Computed values

Calculations on CIn2S [P3m1, No. 156] (under biaxial strain of +2% in the (0001) plane) with PBEsol yield a lattice parameter along the a axis of 3.866 Å, a length of lattice vector c of 6.558 Å, a mass per unit volume of 5.354 g/cm³, a mean nearest-neighbour distance of 2.287 Å, a shortest S–X distance (X in the first shell) of 2.566 Å and a distance from sulfur to the furthest atom in its first coordination sphere of 2.740 Å.
Calculations on PdPtSSe3 [P2_1, No. 4] (-3% uniaxial deformation along [010]) with HSE06@PBE yield a calculated VBM–CBM gap of 1.28 eV.
With r2SCAN, we obtain for Hg2La [P6/mmm, No. 191] (under biaxial strain of -2% in the (0001) plane) (remark: doubtful) a strain energy Es of 8.827 meV atom⁻¹.
When CuO (tenorite, C2/c) is measured, the formation enthalpy is -157.3 kJ/mol (298 K). Calculations on CuO [F-43m] with PBE yield a formation enthalpy of -0.47 eV/atom.